1. CrIr₅RhPd (P4/mmm, tetragonal): PBEsol+DMFT largest local d moment surviving at long times in the paramagnet 0.778 μ_B, largest equal-time local magnetic moment of any d shell 2.193 μ_B, quasiparticle mass renormalization 1.224
2. TiPd3Zn2 (P4/mmm), neutral Ti vacancy, 24-atom cell: PBEsol+DMFT largest local d moment surviving at long times in the paramagnet 0.454 μ_B, largest equal-time local magnetic moment of any d shell 1.680 μ_B